At the PBEsol on HSE06 geometries level, Hg$_\text{Ge}$ in rutile GeO$_2$ (charge -1, spin 1/2, about D2h symmetry, nucleus: Ge with 6 O at 1.85 to 1.90 Å, 3.45 Å from the atom with the most spin, mean of 4 alike) shows a ⁷³Ge quadrupolar coupling constant of 10.7 MHz and a Voronoi spin population of the atom of 0.001 electrons. At the DD-PBE0 on HSE06 geometries level, C on O's site next to Ge on Zr's site in monoclinic ZrO2 [P21/c] (charge +1, spin 1/2, on the O site with 4 Zr at a mean 2.21 Å, about C1 symmetry, nucleus: Ge with 3 O at 1.78 to 1.81 Å and 1 C at 1.90 Å, part of the defect, 1.9 Å from the atom with the most spin) (remark: this charge is never the stable one) shows a ⁷³Ge quadrupolar coupling constant of 78.8 MHz and a Voronoi spin population of the atom of 0.012 electrons. According to r2SCAN on HSE06 geometries, a Ge$_\text{Al}$-Ge$_\text{Al}$ pair in alpha-Al$_2$O$_3$ [R$\bar{3}$c, rhombohedral] (charge -1, spin 1/2, about C1 symmetry, nucleus: Ge with 6 O at 2.05 to 2.31 Å, part of the defect, 3.43 Å from the atom with the most spin) (remark: this charge is never the stable one) has a ⁷³Ge quadrupolar coupling constant of -19.4 MHz and a Voronoi spin population of the atom of 0.003 electrons.